Computed values

| Crystal | Space group | Case | Functional | ΔQ in the one-dimensional configuration coordinate diagram (+1/0) [amu^½ Å] | Maximum atomic displacement between charge states +1 and 0 [Å] |
|---|---|---|---|---|---|
| monoclinic hafnium(IV) oxide | P2_1/c | Va_O–S_O pair, on the O site with 3 Hf neighbours at a mean 2.08 Å and the O site with 3 Hf neighbours at a mean 2.08 Å, net spin 1 μB at charge +1 and 0 μB at charge 0, in a metastable form at charge 0 | DD-r²SCAN | 3.38 | 0.16 |